{"formula": "free-standing ZrO₂ slab (parent phase: monoclinic P21/c, orientation: (-111), cation layers: 6)", "case": "H₂O uptake: 2 per 44 Å² per face", "xc": "one-shot HSE06 on r2SCAN+rVV10 orbitals and geometries", "remark": "not checked against measurements", "energy relative to the bulk monoclinic (P21/c) phase and free H2O at 0 K [meV per cation]": 50.3}
{"formula": "vacuum-separated HfO₂ (111) slab containing 5 cation planes and constructed from the nonpolar orthorhombic structure (space group Pbcn)", "case": "indexing cell 4.9 Å × 5.7 Å × 5.2 Å, H₂O uptake of 2 per 48 Å² per side", "xc": "PBEsol on r2SCAN+rVV10 geometries", "remark": "not checked against measurements", "energy relative to the bulk monoclinic (P21/c) phase and free H2O at 0 K [meV per cation]": 179.0, "energy of the crystal that it was cut from relative to the bulk monoclinic (P21/c) phase [meV per cation]": 133.1}